First-principles data

crystal  space group  method  bulk modulus [GPa]
Zn2HgCdSeS3  Pm  DFT (PBEsol)  63